Q: What does r²SCAN give for triclinic FO4RhS [P-1] (at 600 K)?
A: The lattice component of thermal conductivity (κl) is 3.3 W/mK, the lattice thermal conductivity without isotope scattering is 3.3 W/mK, the lattice thermal conductivity at a crystallite size of 100 nm is 2.6 W/mK, the phonon thermal diffusivity is 1.1 mm²/s, the ρc_v is 3.07 MJ/(m³ K) and the heat-capacity-weighted anharmonic phonon linewidth as a percentage of frequency is 5.0.

Task: estimate the r²SCAN result for rhombohedral Li2NbO6Ta [R3] (at 600 K).
Answer: lattice component of thermal conductivity (κl) 2.7 W/mK, lattice thermal conductivity without isotope scattering 2.7 W/mK, lattice thermal conductivity at a crystallite size of 100 nm 2.4 W/mK, phonon thermal diffusivity 0.74 mm²/s, ρc_v 3.62 MJ/(m³ K) and heat-capacity-weighted anharmonic phonon linewidth as a percentage of frequency 7.3

Task: estimate the r2SCAN+rVV10 result for cubic As2Ca4Te [Fd-3m] (at 600 K).
Answer: lattice component of thermal conductivity (κl) 1.6 W/mK, lattice thermal conductivity without isotope scattering 1.6 W/mK, lattice thermal conductivity at a crystallite size of 100 nm 1.3 W/mK, phonon thermal diffusivity 1.4 mm²/s, ρc_v 1.18 MJ/(m³ K) and heat-capacity-weighted anharmonic phonon linewidth as a percentage of frequency 3.0

Q: What does r²SCAN give for rhombohedral MgO6PtSc2 [R-3] (at 600 K)?
A: The lattice contribution to the thermal conductivity parallel to a is 5.7 W/mK, the phonon thermal conductivity along b is 5.7 W/mK and the c-axis lattice thermal conductivity is 6.4 W/mK.

Task: estimate the r²SCAN result for BeGeN2 [Pna21] (at 600 K).
Answer: lattice component of thermal conductivity (κl) 24 W/mK, lattice thermal conductivity without isotope scattering 26 W/mK, lattice thermal conductivity at a crystallite size of 100 nm 13 W/mK, phonon thermal diffusivity 6.3 mm²/s, ρc_v 3.86 MJ/(m³ K) and heat-capacity-weighted anharmonic phonon linewidth as a percentage of frequency 0.72

Q: What does r²SCAN give for orthorhombic Ba2CuLa4O10Pt [Cmmm] (at 300 K)?
A: The lattice component of thermal conductivity (κl) is 2.6 W/mK, the lattice thermal conductivity without isotope scattering is 2.6 W/mK, the lattice thermal conductivity at a crystallite size of 100 nm is 2.2 W/mK, the phonon thermal diffusivity is 1.1 mm²/s, the ρc_v is 2.30 MJ/(m³ K) and the heat-capacity-weighted anharmonic phonon linewidth as a percentage of frequency is 3.2.

Q: What does r²SCAN give for trigonal AgO6RuTe [P-31c] (at 600 K)?
A: The lattice component of thermal conductivity (κl) is 2.8 W/mK, the lattice thermal conductivity without isotope scattering is 2.9 W/mK, the lattice thermal conductivity at a crystallite size of 100 nm is 2.5 W/mK, the phonon thermal diffusivity is 0.96 mm²/s, the ρc_v is 2.95 MJ/(m³ K) and the heat-capacity-weighted anharmonic phonon linewidth as a percentage of frequency is 3.4.

Task: estimate the r2SCAN+rVV10 result for tetragonal As4Ba4Hf [P4_2/nmc] (at 300 K).
Answer: lattice contribution to the thermal conductivity parallel to a 1.3 W/mK, phonon thermal conductivity along b 1.3 W/mK and c-axis lattice thermal conductivity 1.3 W/mK

Task: estimate the r²SCAN result for BeCdSi2As4 [I-4] (at 600 K).
Answer: lattice contribution to the thermal conductivity parallel to a 7.7 W/mK, phonon thermal conductivity along b 7.7 W/mK and c-axis lattice thermal conductivity 6.2 W/mK

Q: What does r2SCAN+rVV10 give for monoclinic GePtSe4 [C2/m] (at 300 K)?
A: The lattice component of thermal conductivity (κl) is 15 W/mK, the lattice thermal conductivity without isotope scattering is 15 W/mK, the lattice thermal conductivity at a crystallite size of 100 nm is 8.3 W/mK, the phonon thermal diffusivity is 8.4 mm²/s, the ρc_v is 1.76 MJ/(m³ K) and the heat-capacity-weighted anharmonic phonon linewidth as a percentage of frequency is 0.64.

Task: estimate the r2SCAN+U result for monoclinic AgCoF5 [C2/c] (at 300 K).
Answer: lattice component of thermal conductivity (κl) 2.1 W/mK, lattice thermal conductivity without isotope scattering 2.1 W/mK, lattice thermal conductivity at a crystallite size of 100 nm 1.9 W/mK, phonon thermal diffusivity 0.79 mm²/s, ρc_v 2.59 MJ/(m³ K) and heat-capacity-weighted anharmonic phonon linewidth as a percentage of frequency 5.9

Task: estimate the r2SCAN+U result for triclinic CaCoO8P2Sr [P-1] (at 600 K).
Answer: lattice component of thermal conductivity (κl) 1.3 W/mK, lattice thermal conductivity without isotope scattering 1.3 W/mK, lattice thermal conductivity at a crystallite size of 100 nm 1.2 W/mK, phonon thermal diffusivity 0.45 mm²/s, ρc_v 2.89 MJ/(m³ K) and heat-capacity-weighted anharmonic phonon linewidth as a percentage of frequency 6.3

Task: estimate the r²SCAN result for γ-Er2O7Si2 (at 600 K).
Answer: lattice contribution to the thermal conductivity parallel to a 3.1 W/mK, phonon thermal conductivity along b 2.9 W/mK and c-axis lattice thermal conductivity 3.2 W/mK

Task: estimate the r2SCAN+U result for V3O2F5 [Immm] (at 600 K).
Answer: lattice contribution to the thermal conductivity parallel to a 6.0 W/mK, phonon thermal conductivity along b 4.9 W/mK and c-axis lattice thermal conductivity 2.2 W/mK

Q: What does r2SCAN+rVV10 give for hexagonal MoS2Te2W [P-6m2] (at 300 K)?
A: The lattice component of thermal conductivity (κl) is 38 W/mK, the lattice thermal conductivity without isotope scattering is 45 W/mK, the lattice thermal conductivity at a crystallite size of 100 nm is 15 W/mK, the phonon thermal diffusivity is 22 mm²/s, the ρc_v is 1.74 MJ/(m³ K) and the heat-capacity-weighted anharmonic phonon linewidth as a percentage of frequency is 0.35.

Q: What does r²SCAN give for cubic BrMoS [F-43m] (at 300 K)?
A: The lattice component of thermal conductivity (κl) is 5.4 W/mK, the lattice thermal conductivity without isotope scattering is 5.5 W/mK, the lattice thermal conductivity at a crystallite size of 100 nm is 3.4 W/mK, the phonon thermal diffusivity is 3.1 mm²/s, the ρc_v is 1.75 MJ/(m³ K) and the heat-capacity-weighted anharmonic phonon linewidth as a percentage of frequency is 0.67.

Q: What does r²SCAN give for orthorhombic B2Cr2Ni [Immm] (at 300 K)?
A: The lattice contribution to the thermal conductivity parallel to a is 32 W/mK, the phonon thermal conductivity along b is 32 W/mK and the c-axis lattice thermal conductivity is 28 W/mK.

Q: What does r²SCAN give for monoclinic CuNaO2 [C2/m] (at 600 K)?
A: The lattice component of thermal conductivity (κl) is 8.3 W/mK, the lattice thermal conductivity without isotope scattering is 8.3 W/mK, the lattice thermal conductivity at a crystallite size of 100 nm is 7.0 W/mK, the phonon thermal diffusivity is 2.4 mm²/s, the ρc_v is 3.39 MJ/(m³ K) and the heat-capacity-weighted anharmonic phonon linewidth as a percentage of frequency is 4.6.

Task: estimate the r²SCAN result for CaB6O10 [P21/c] (at 300 K).
Answer: lattice contribution to the thermal conductivity parallel to a 1.5 W/mK, phonon thermal conductivity along b 2.8 W/mK and c-axis lattice thermal conductivity 1.8 W/mK

Q: What does r2SCAN+rVV10 give for BaSrMgTe3 [Pnma] (at 300 K)?
A: The lattice contribution to the thermal conductivity parallel to a is 0.83 W/mK, the phonon thermal conductivity along b is 1.5 W/mK and the c-axis lattice thermal conductivity is 0.74 W/mK.

Task: estimate the r²SCAN result for Sm3Cu3Sb4 [I-43d] (at 300 K).
Answer: lattice component of thermal conductivity (κl) 2.3 W/mK, lattice thermal conductivity without isotope scattering 2.5 W/mK, lattice thermal conductivity at a crystallite size of 100 nm 1.7 W/mK, phonon thermal diffusivity 1.3 mm²/s, ρc_v 1.78 MJ/(m³ K) and heat-capacity-weighted anharmonic phonon linewidth as a percentage of frequency 1.1

Q: What does r2SCAN+U give for TlCrP2O7 [P21/c] (at 600 K)?
A: The lattice contribution to the thermal conductivity parallel to a is 1.0 W/mK, the phonon thermal conductivity along b is 1.0 W/mK and the c-axis lattice thermal conductivity is 1.3 W/mK.

Q: What does r2SCAN+U give for Ca2Cr3O8 [P-1] (at 600 K)?
A: The lattice component of thermal conductivity (κl) is 4.9 W/mK, the lattice thermal conductivity without isotope scattering is 4.9 W/mK, the lattice thermal conductivity at a crystallite size of 100 nm is 3.8 W/mK, the phonon thermal diffusivity is 1.5 mm²/s, the ρc_v is 3.26 MJ/(m³ K) and the heat-capacity-weighted anharmonic phonon linewidth as a percentage of frequency is 3.6.

Task: estimate the r²SCAN result for monoclinic GaNbO4 [C2/m] (at 600 K).
Answer: lattice contribution to the thermal conductivity parallel to a 3.9 W/mK, phonon thermal conductivity along b 5.8 W/mK and c-axis lattice thermal conductivity 4.2 W/mK

Q: What does r²SCAN give for hexagonal Ce3CuS7Si [P6_3] (at 600 K)?
A: The lattice contribution to the thermal conductivity parallel to a is 1.1 W/mK, the phonon thermal conductivity along b is 1.1 W/mK and the c-axis lattice thermal conductivity is 1.5 W/mK.

Task: estimate the r²SCAN result for MnAlCr2Se6 [R3] (at 600 K) (remark: metallic, and in good metals electrons carry most of the heat; the lattice part leaves out scattering by electrons, so may be too high).
Answer: lattice component of thermal conductivity (κl) 2.3 W/mK, lattice thermal conductivity without isotope scattering 2.3 W/mK, lattice thermal conductivity at a crystallite size of 100 nm 1.9 W/mK, phonon thermal diffusivity 1.2 mm²/s, ρc_v 1.99 MJ/(m³ K) and heat-capacity-weighted anharmonic phonon linewidth as a percentage of frequency 3.7

Task: estimate the r2SCAN+rVV10 result for tetragonal Ga2S3 [I4_1md] (at 600 K).
Answer: lattice component of thermal conductivity (κl) 2.4 W/mK, lattice thermal conductivity without isotope scattering 2.4 W/mK, lattice thermal conductivity at a crystallite size of 100 nm 1.5 W/mK, phonon thermal diffusivity 1.4 mm²/s, ρc_v 1.68 MJ/(m³ K) and heat-capacity-weighted anharmonic phonon linewidth as a percentage of frequency 3.7

Q: What does r²SCAN give for orthorhombic Cu2NaO2 [Pnma] (at 300 K)?
A: The lattice contribution to the thermal conductivity parallel to a is 7.1 W/mK, the phonon thermal conductivity along b is 16 W/mK and the c-axis lattice thermal conductivity is 2.9 W/mK.

Q: What does r²SCAN give for tetragonal P3RbZn4 [P4/mmm] (at 300 K)?
A: The lattice component of thermal conductivity (κl) is 2.0 W/mK, the lattice thermal conductivity without isotope scattering is 2.1 W/mK, the lattice thermal conductivity at a crystallite size of 100 nm is 1.6 W/mK, the phonon thermal diffusivity is 1.1 mm²/s, the ρc_v is 1.88 MJ/(m³ K) and the heat-capacity-weighted anharmonic phonon linewidth as a percentage of frequency is 5.0.

Task: estimate the r²SCAN result for Sc2Se3 [Fddd] (at 300 K).
Answer: lattice component of thermal conductivity (κl) 4.0 W/mK, lattice thermal conductivity without isotope scattering 4.1 W/mK, lattice thermal conductivity at a crystallite size of 100 nm 2.4 W/mK, phonon thermal diffusivity 2.5 mm²/s, ρc_v 1.61 MJ/(m³ K) and heat-capacity-weighted anharmonic phonon linewidth as a percentage of frequency 1.4

Task: estimate the r²SCAN result for monoclinic Mg3O8Ta2 [C2/c] (at 600 K).
Answer: lattice contribution to the thermal conductivity parallel to a 3.1 W/mK, phonon thermal conductivity along b 2.8 W/mK and c-axis lattice thermal conductivity 2.8 W/mK

Task: estimate the r2SCAN+rVV10 result for rhombohedral Cd4MgSe5 [R3m] (at 300 K).
Answer: lattice contribution to the thermal conductivity parallel to a 5.4 W/mK, phonon thermal conductivity along b 5.4 W/mK and c-axis lattice thermal conductivity 3.6 W/mK